DFT-PBEsol predicts that W2TiIrO8 [Cmm2] has a formation energy of -2.0 eV per atom.
DFT (LDA) gives CoNi3Ge4 [R3] (remark: doubtful: it includes the strain energy of another functional's geometry) a formation energy of -0.1 eV per atom.
DFT-r2SCAN gives GeBiSbS4 [I-4m2] (remark: doubtful: it includes the strain energy of another functional's geometry) a formation energy of -0.2 eV per atom.
DFT-PBEsol gives Sn5Ga3 [R-3m] a formation energy of 0.0 eV per atom.